DFT results

Q: What does DFT (PBEsol) give for a neutral As vacancy in Zr4AlAs (space group P4/mcc) (24-atom cell, from the pure elements)?
A: The energy of formation is 3.53 eV.

Q: What does hybrid DFT (HSE06) give for a neutral Ru vacancy in Rb3NaRu2O8 (space group P-3m1) (42-atom cell, from the pure elements) (remark: doubtful: it includes the strain energy of another functional's geometry)?
A: The energy of formation is 10.60 eV.

Task: estimate the SOGGA result for a neutral In-on-Ti antisite in Zr4TiIn5 (space group P4/mmm) (40-atom cell, from the pure elements) (remark: doubtful: it includes the strain energy of another functional's geometry).
Answer: energy of formation 0.48 eV

Q: What does DFT (LDA) give for a neutral O interstitial in Mg6CrMnO8 (space group P4/mmm) (32-atom cell, from the pure elements) (remark: doubtful: it includes the strain energy of another functional's geometry)?
A: The energy of formation is -2.94 eV.

Q: What does DFT (r2SCAN) give for a neutral V vacancy (next to 1 Co and 13 V) in V8Co (space group I4/mmm) (27-atom cell, Co-rich)?
A: The energy of formation is 2.64 eV.

Task: estimate the MACE-MPA-0 (machine-learned potential) result for a neutral cadmium vacancy (V_Cd) (site 2 of 3) in ordered Cd0.75Hg0.25Te (space group P3m1) (32-site supercell, all Δμ = 0 relative to the elemental phases).
Answer: energy of formation 1.46 eV

Task: estimate the WC result for a neutral lanthanum vacancy (V_La) (site 1 of 2) in C-type lanthanum oxide (La-rich case, periodic cell with 40 atoms) (remark: doubtful: it includes the strain energy of another functional's geometry).
Answer: energy of formation 13.38 eV

Task: estimate the r²SCAN+SOC result for a neutral zirconium vacancy (V_Zr) in InTiZr2 (space group P4/mmm) (32-site supercell, all Δμ = 0 relative to the elemental phases) (remark: doubtful: it includes the strain energy of another functional's geometry).
Answer: energy of formation 2.18 eV

Task: estimate the r²SCAN+SOC result for a neutral In interstitial in InGa5Al2N8 (space group C222) (32-atom cell, from the pure elements) (remark: doubtful: it includes the strain energy of another functional's geometry).
Answer: energy of formation 9.80 eV

Task: estimate the r²SCAN+SOC result for a neutral platinum-on-tin antisite (Pt_Sn) (10-fold site) in Sn4Ni2Pt (space group R-3m) (28-site supercell, all Δμ = 0 relative to the elemental phases) (remark: doubtful: it includes the strain energy of another functional's geometry).
Answer: energy of formation 0.26 eV

Q: What does PET-OMat-S (machine-learned potential) give for a neutral selenium-on-tellurium antisite (Se_Te) (next to 4 Zn) in Zn3BeSeTe3 (space group Cm) (32-site supercell, all Δμ = 0 relative to the elemental phases)?
A: The energy of formation is -0.55 eV.

Task: estimate the DFT (PBEsol) result for a neutral zirconium vacancy (V_Zr) (12-fold site) in Ni4Zr3Si4 (space group Immm) (33-site supercell, all Δμ = 0 relative to the elemental phases).
Answer: energy of formation 4.49 eV